[vdW-DF3-opt1] TlAg₃Al₂F₁₀ (space group Pmm2, No. 25) (remark: doubtful: the cell and its end members may not have kept one structure): mixing energy relative to Tl₂AlF₅ and Ag₂AlF₅ in the I4mm structure = 5.122 meV per atom